A slab cut parallel to the (0001) plane of SnPb3 (≈11 Å thick, Pb → In substitution at the outermost Pb sites) was studied in DFT (LDA) (remark: doubtful), where its workfunction equals 4.4 eV.
A neutral Si self-interstitial in SiO2 in C2 (24 atoms per supercell) was studied in DFT-PBEsol, where its maximum host-atom displacement Δr_max equals 1.496 Å.
Within GFN1-xTB (tight binding), Si7C in P-4m2 is found to have an electronic DOS in a window of about ±0.4 eV centered on the Fermi energy of 0.078 states/eV per atom.
N replacing C (site 4 of 5) in TiSi4C5 in R3m (with 20% nitrogen) was studied in DFT-PBEsol, where its theoretical electronic gap between occupied and empty levels equals 0.000 eV.
W3GeSi5 in Cm was studied in DFT-PBE, where its atomic volume equals 14 Å3/atom.
Within EAM (force field), Al3Ag in C2/m is found to have an atomic volume of 17 Å3/atom.
The (100) surface plane of NiPdGe2 in Pmn2_1 (d_slab = 5.3 Å) was studied in DFT-r2SCAN, where its workfunction equals 4.4 eV.
Within DFT-PBE, the (100) surface plane of FeMoCsP2 in I-4m2 (d_slab = 5.9 Å) is found to have a surface formation energy of 1.0 J/m2.
Within DFT-PBE, the (11-20) surface plane of CuPt-type GaInP2 (d_slab = 8.0 Å) is found to have an electron affinity of 4.0 eV.
WSiC2 in P63mc was studied in BLYP (remark: doubtful: it includes the strain energy of another functional's geometry), where its heat of formation equals 0.2 eV atom⁻¹.
Within DFT-PBE, the (11-20) surface plane of Cd3SeTe2 in P3m1 (d_slab = 6.7 Å) is found to have an electron affinity of 3.6 eV.
The (11-20) surface plane of SnGeSeTe in R3m (d_slab = 8.3 Å) was studied in DFT-PBE, where its theoretical min. direct gap equals 0.720 eV.